First-principles data

Formula  Symmetry  Theory  K0 [GPa]
BeInAlS4  I-4  r2SCAN+rVV10  56
trigonal Be₁₅Pd₂Li  #156  r2SCAN meta-GGA  130
orthorhombic Cu₂BaO₄  #69  r2SCAN+U  67
rhombohedral AlSi₂P  #160  r2SCAN+rVV10  94
Li4LuMgP3  R3m  r2SCAN+rVV10  64
hexagonal Y₃LaSrGe₃O₁₃  #173  r2SCAN meta-GGA  128
orthorhombic Ba(IO₃)₂ (barium iodate)  #60  r2SCAN+rVV10  41
orthorhombic SnCs₂Cl₄  #42  r2SCAN+rVV10  18